First-principles data

| Crystal | Space group | System | lab value | Functional | Remark | Result |
|---|---|---|---|---|---|---|
| S | P3_221 | pressure: 1.5 GPa | - | rev-vdW-DF2 | - | calculated smallest direct gap 1.742 eV |
| ZnWO4 | P-1 | - | - | HSE06 hybrid DFT | - | calculated smallest direct gap 4.352 eV |
| Ge2Si3 | Imma | +2% biaxial strain in the (010) plane, other dimensions held | - | GFN1-xTB (tight binding) | doubtful: the gap is so narrow that the bands may be crossed or inverted | calculated smallest direct gap 0.015 eV |
| Mg2GaAl3O8 | R3m | (10-10) plane strained biaxially by -2.4% | - | DD-RSH-CAM | - | calculated smallest direct gap 7.878 eV |
| ilmenite-type CuVO3 | R-3 | - | - | HSE06 hybrid DFT | - | calculated smallest direct gap 1.803 eV; median energy of the optical transitions 3.423 eV |
| tetragonal GeS2 | I-42d | - | - | B3PW91 | - | calculated smallest direct gap 4.209 eV |
| ScCuP2Se6 | P-31c | - | - | rev-vdW-DF2 | - | calculated smallest direct gap 0.862 eV |
| Ga6N2P3As | P3m1 | +4.5% shear, axes [1-100] and [0001] | - | MN15 | - | calculated smallest direct gap 1.316 eV |
| ordered Hg0.25Zn0.75S | P3m1 | (0001) plane strained biaxially by +2% | - | GW (G₀W₀@r2SCAN) | - | calculated smallest direct gap 1.936 eV |
| Ag2I4BrCl | Pm | - | - | HSE06 hybrid DFT | - | calculated smallest direct gap 2.599 eV |
| Na3TaF8 | C2/c | (100) plane strained biaxially by -1% | - | B1WC | - | calculated smallest direct gap 6.850 eV |
| CsAuSe2 | P4/mbm | pressure: 1.5 GPa | - | HSE06 hybrid DFT | - | calculated smallest direct gap 2.146 eV; hole mass (harmonic mean over directions) 0.996 m_e |
| In3Ga3Se4Te2 | Cm | - | - | r2SCAN+D3(BJ) | - | calculated smallest direct gap 0.884 eV |
| NaAg2AlH6 | Fm-3m | - | - | MS-B86bl | - | calculated smallest direct gap 1.336 eV |
| ordered WS1.5Se0.5 | Cm | - | - | r2SCAN+rVV10 | - | calculated smallest direct gap 1.731 eV |
| Rb2Pt4SeS5 | Cm | - | - | r2SCANh | - | calculated smallest direct gap 2.050 eV |
| NaLi2AcBi2 | P-3m1 | constrained to the NaLi2AcSb2 lattice | - | B1WC | - | calculated smallest direct gap 1.470 eV |
| Ba4Zn2PNAs2 | Pm | -1.5% biaxial strain in the (001) plane, other dimensions held | - | evGW0@PBEsol | - | calculated smallest direct gap 1.048 eV |
| Cu2HPSe4 | P1 | - | - | evGW@r2SCAN | - | calculated smallest direct gap 1.229 eV |
| LiVRuSi | F-43m | on the lattice of LiTaRuSi | - | r2SCAN0 | - | calculated smallest direct gap 2.180 eV |
| TiSb2O6F2 | P-3m1 | - | - | DD-RSH-CAM | - | calculated smallest direct gap 4.620 eV |
| In4AlP4As | R3m | +2% biaxial strain in the (11-20) plane | - | CAM-B3LYP | doubtful: the k-mesh, or the interpolation on it, may be too coarse | calculated smallest direct gap 4.191 eV |
| MgZn4S3Se2 | Imm2 | - | - | HSEsol+SOC | - | calculated smallest direct gap 2.738 eV |
| GaSCl | Amm2 | - | - | rev-vdW-DF2 | - | calculated smallest direct gap 2.613 eV |
| ThZrTiO6 | Cm | +0.8% strain applied along the [100] axis | - | DD-RSH-CAM+SOC | - | calculated smallest direct gap 6.491 eV |
| Ba3ZnP2O | P4/mmm | - | - | WC | - | calculated smallest direct gap 0.402 eV |
| chalcopyrite CdGeP2 | I-42d | - | band gap = 1.8 eV | HSE06 hybrid DFT | - | calculated smallest direct gap 1.722 eV |
| C4H6Cl10Ge4 | P-1 | +0.5% strain applied along the [010] axis | - | HISS | - | calculated smallest direct gap 6.012 eV |
| Al4ZrGeS10 | Amm2 | (100) plane strained biaxially by -1% | - | MN12-SX | - | calculated smallest direct gap 1.368 eV |
| ordered Mg0.5Cd0.5S | P3m1 | (10-10) plane strained biaxially by +1% | - | HSE06 hybrid DFT | - | calculated smallest direct gap 2.927 eV; hole mass (harmonic mean over directions) 0.597 m_e; energy relative to the unstrained cell 1.269 meV/atom; mean in-plane stress, positive in tension 0.844 GPa |
| Sn2Pt3S5Se5 | P3m1 | - | - | HSE06+D3(BJ) | - | calculated smallest direct gap 1.581 eV |
| C6HBr2N3O6 | C2 | pressure: 3 GPa | - | r2SCAN+rVV10 | - | calculated smallest direct gap 2.437 eV |